Computed values

crystal & symmetry & system & method & remark & E$_{vac}$ − E$_{CBM}$ [eV] & lab value \\
\hline
(10$\bar{1}$0) AgAlSe$_{2}$ surface & R$\bar{3}$m, no. 166 & 6.4 Å film & TASK & - & 4.07 & - \\
ceria (CeO$_{2}$) & Fm$\bar{3}$m, no. 225 & (111) face, 9.3 Å film & r2SCAN+SOC & - & 4.48 & CeO2 (Fm-3m): electron affinity 4 eV (from conduction band minimum versus vacuum) \\
(001) SnS surface & P4/nmm, no. 129 & 17.2 Å film & MVS & - & 3.58 & SnS (Pnma): electron affinity 3.65 eV (single crystal, 300 K, XPS and IPES) \\
(100) Cs$_{2}$CaCl$_{2}$I$_{2}$ surface & I4/mmm, no. 139 & 5.4 Å film & r2SCAN+D4 & - & 1.09 & - \\
W$_{2}$S$_{3}$Te & - & vanadium dopant on a W site (next to 5 S and 1 Te) in a sheet, 1 in 12 & HSE06 & doubtful & 5.58 & - \\
(110) Sr$_{2}$OsH$_{6}$ surface & Fm$\bar{3}$m, no. 225 & 5.3 Å film & HSE06 & - & 1.51 & - \\
(010) NaO$_{2}$Cl surface & C2/c, no. 15 & 12.9 Å film & PBEsol & - & 2.01 & - \\
(001) tetragonal CsReO$_{4}$ surface & I4$_{1}$/amd, no. 141 & 7.3 Å film & LDA & - & 3.22 & - \\
SbSeCl & P6$_{3}$mc, no. 186 & 2D sheet, 2 layers & SCAN & doubtful & 6.03 & - \\
(010) CaBiO$_{2}$Cl surface & P2$_{1}$/m, no. 11 & 10.2 Å film & r2SCAN & - & 2.17 & - \\
WMoS$_{3}$Se & - & In dopant on a W site in a sheet, 1 in 6 & HISS & doubtful & 5.30 & - \\
ZnInNO & Pca21 & (100) surface, 8.8 Å film & SOGGA & - & 4.78 & - \\
InGa$_{2}$Te$_{3}$ & - & neutral vacant Te site (site 6 of 6) in a sheet, 36-atom cell & HSE03 & - & 4.05 & - \\
Cu2CrSe4 & I-42m & sheet, 1 layer & HSE06 & - & 4.42 & - \\
(001) NaP surface & P2$_{1}$2$_{1}$2$_{1}$, no. 19 & 5.0 Å film & LDA & - & 1.76 & - \\
Sn$_{2}$PtS$_{5}$Se & - & neutral vacant Sn site (next to 6 S) in a sheet, 27-atom cell & r2SCAN & doubtful & 4.61 & - \\
KZnSb & P-6m2 & (11-20) surface, 6.7 Å film & optPBE-vdW & - & 3.31 & - \\
(010) Ba$_{2}$HgAsSb surface & P2$_{1}$/m, no. 11 & 14.1 Å film & optB88-vdW & - & 3.20 & - \\
(100) Mg$_{2}$CuInS$_{4}$ surface & I$\bar{4}$2m, no. 121 & 11.2 Å film & HSE06 & - & 3.39 & - \\
(11$\bar{2}$0) Sc$_{2}$CS surface & P6$_{3}$/mmc, no. 194 & 3.4 Å film & r2SCAN & - & 2.71 & - \\
(001) BaTiS$_{4}$ surface & C2/c, no. 15 & 5.6 Å film & PBEsol & - & 3.65 & - \\
(010) Cd$_{4}$HgS$_{4}$Se surface & Cm, no. 8 & 6.2 Å film & SOGGA & - & 4.17 & - \\
Rb2MoO2S2 & C2/c & (001) surface, 8.4 Å film & r2SCAN+SOC & - & 3.18 & - \\
(100) Cs$_{2}$CuAuI$_{6}$ surface & I4/mmm, no. 139 & 12.1 Å film & HSE06 & - & 4.84 & - \\